Computed values

formula & space group & case & theory & remark & top zone-centre optical mode [cm⁻¹] \\
\hline
Hf2SiPTe2 & P-4m2 & - & HSE06+D3(BJ) & without LO-TO splitting & 388 \\
Sc$_4$Sb$_2$AsTe & Cmmm, No. 65 & - & HISS & without LO-TO splitting & 269 \\
ZnPd2Al4 & Cmmm & - & PET-OMat-S (machine-learned potential) & without LO-TO splitting & 319 \\
TiSi$_3$O$_8$ & C2/m, No. 12 & - & r²SCAN & without LO-TO splitting & 912 \\
Ti3S2Te4 & P3m1 & at 2 GPa & rVV10 & without LO-TO splitting & 323 \\
Pb2Nb2O7 & Cmc21 & - & SevenNet-0 (machine-learned potential) & without LO-TO splitting & 838 \\
LaC2 & I4/mmm & on the lattice of EuC2 & GGA-PBEsol & without LO-TO splitting & 1680 \\
NaBC & P6$_3$/mmc, No. 194 & -1.5% (0001) biaxial strain & GGA-PBEsol & without LO-TO splitting & 1135 \\
rubidium magnesium silver telluride RbMgAgTe$_2$ & I$\bar{4}$m2, No. 119 & -0.5% uniaxial strain parallel to [001] & GGA-PBEsol & without LO-TO splitting & 254 \\
ScTaO4 & Cmc21 & - & r²SCAN & without LO-TO splitting & 967 \\
W-Rh compound WRh$_3$ & P6$_3$/mmc, No. 194 & - & HSEsol & without LO-TO splitting & 260 \\
Sn$_2$PtS$_3$Se$_3$ & Cm, No. 8 & +1% (001) biaxial strain & r²SCAN+rVV10 & without LO-TO splitting & 325 \\
Ta-Nb-Sn compound Ta$_2$NbSn$_2$ & P4/mbm, No. 127 & - & HISS & without LO-TO splitting & 265 \\
PbZnSe2 & R3m & - & rVV10 & without LO-TO splitting & 197 \\
Ir-Pt-Cu-Al compound IrPtCu$_2$Al$_4$ & Cmm2, No. 35 & - & GGA-PBEsol & without LO-TO splitting & 452 \\
Cs$_2$NaAsBr$_2$Cl$_4$ & I4/mmm, No. 139 & - & r²SCAN & without LO-TO splitting & 255 \\
ScKTe2 & P-421m & - & LDA & without LO-TO splitting & 276 \\
hafnium tungsten silicide HfWSi & Pnma, No. 62 & - & GGA-PBEsol & without LO-TO splitting & 419 \\
Zr-Rh-Ni-Cu compound ZrRhNiCu & Pmmm, No. 47 & +1.5% uniaxial strain parallel to [001] & GGA-PBEsol & without LO-TO splitting & 236 \\
Ga$_4$NP$_2$Sb & Pmm2, No. 25 & - & HSE & without LO-TO splitting & 449 \\
In$_2$PAs & C2/m, No. 12 & - & r²SCAN & without LO-TO splitting & 446 \\
HfTa$_2$CN$_2$ & I4mm, No. 107 & - & GGA-PBEsol & without LO-TO splitting & 693 \\
Li7TaO6 & R3 & -2.4% biaxial strain in the (0001) plane & GGA-PBEsol & without LO-TO splitting & 764 \\
Li4Be4AsP3 & Imm2 & - & HSE12 & without LO-TO splitting & 723 \\